Computed values

Crystal & Symmetry & Theory & Volume [Å³/atom] \\
\hline
PdCo$_{4}$Y$_{8}$Si$_{4}$H$_{3}$I$_{7}$ & No. 8 & DFT (r2SCAN) & 25.1 \\
PdCd$_{7}$Ag$_{16}$Si$_{8}$Se$_{24}$S$_{8}$ & No. 8 & HSEsol & 23.9 \\